First-principles data

formula & symmetry & system & method & result \\
\hline
zinc-blende ZnS & F-43m & +2% uniaxial strain along [110] & DFT (LDA) & strain energy per atom 2.134 meV/atom; stress along the uniaxial loading direction (positive for tension) 2.027 GPa \\
h-MgO & - & +0.75% biaxial strain in the (11-20) plane & DFT-PBEsol & strain energy per atom 0.705 meV/atom; average in-plane normal stress (+ tensile, − compressive) 1.389 GPa \\
CsK$_{3}$Cl$_{4}$ & Cmmm & +4.5% biaxial strain in the (010) plane & DFT-r2SCAN & strain energy per atom 16.00 meV/atom; average in-plane normal stress (+ tensile, − compressive) 1.449 GPa \\
In3Ga5P2As6 & R3m & +1.6% biaxial strain in the (0001) plane & r2SCAN+rVV10 & strain energy per atom 5.550 meV/atom; average in-plane normal stress (+ tensile, − compressive) 2.259 GPa \\
As$_{2}$SSe$_{2}$ & R$\bar{3}$m & +1.5% biaxial strain in the (0001) plane & vdW-DF-cx & strain energy per atom 3.707 meV/atom; average in-plane normal stress (+ tensile, − compressive) 1.765 GPa \\
IrRhPt10 & C2/m & +1.5% biaxial strain in the (001) plane & PET-MAD-S 1.6 (machine-learned potential) & strain energy per atom 3.977 meV/atom; average in-plane normal stress (+ tensile, − compressive) 2.733 GPa \\
CdZn$_{3}$S$_{3}$Te & P3m1 & +1.5% uniaxial strain along [1-100] & Stillinger-Weber (force field) & strain energy per atom 1.915 meV/atom; stress along the uniaxial loading direction (positive for tension) 1.757 GPa \\
Cu2Sb-type MnAlGe & P4/nmm & -1% biaxial strain in the (110) plane & MACE-MPA-0 (machine-learned potential) & strain energy per atom 2.224 meV/atom; average in-plane normal stress (+ tensile, − compressive) -2.468 GPa \\
VPd2Au & P4/mmm & -1.5% uniaxial strain along [100] & SevenNet-0 (machine-learned potential) & strain energy per atom 1.864 meV/atom; stress along the uniaxial loading direction (positive for tension) -2.692 GPa \\
CsPbInCl$_{6}$ & P312 & -2.4% uniaxial strain along [11-20], other dimensions held & MACE-MPA-0 (machine-learned potential) & strain energy per atom 1.411 meV/atom; stress along the uniaxial loading direction (positive for tension) -0.468 GPa \\
SrLi2GeS2Se2 & C2 & +2% biaxial strain in the (001) plane & DFT-PBEsol & strain energy per atom 4.461 meV/atom; average in-plane normal stress (+ tensile, − compressive) 1.588 GPa \\
Rb2HfIBr5 & I4mm & +0.75% shear strain between [110] and [001] & PET-OMat-S (machine-learned potential) & strain energy per atom -0.019 meV/atom; τ 0.033 GPa \\